{"formula": "monolayer of TaOF2 isostructural with NbOI2", "case": "in a form with no polar shift, on the polar form's lattice", "xc": "PBEsol", "remark": "not checked against measurements; it has no polar well", "ΔE relative to the polar phase [meV per 8-atom cell]": 0.0}
{"formula": "TaOFCl monolayer adopting the NbOI2 structure, bridging Cl and F alternating, metals dimerized across Cl", "case": "lowest form kept from a search in a 2×1 cell, on the polar form's lattice, space group Pmmm", "xc": "r²SCAN+rVV10", "remark": "not checked against measurements; it has no polar well; only roughly relaxed, and may have returned to the polar or another known form", "ΔE relative to the polar phase [meV per 8-atom cell]": 0.0, "absolute value of the vacuum-level step across it [V]": 0.00, "thickness measured from the bottom atomic plane to the top atomic plane [Å]": 3.91}
{"formula": "monolayer of NbOCl2 isostructural with NbOI2", "case": "at -2% biaxial strain, in a form with no polar shift, on the polar form's lattice", "xc": "r2SCAN", "remark": "not checked against measurements", "ΔE relative to the polar phase [meV per 8-atom cell]": 1.01}
{"formula": "an NbOI2-type monolayer of NbOFCl (F above, Cl below)", "case": "in a form with no polar shift, on the polar form's lattice", "xc": "r2SCAN", "remark": "not checked against measurements", "ΔE relative to the polar phase [meV per 8-atom cell]": 21.98}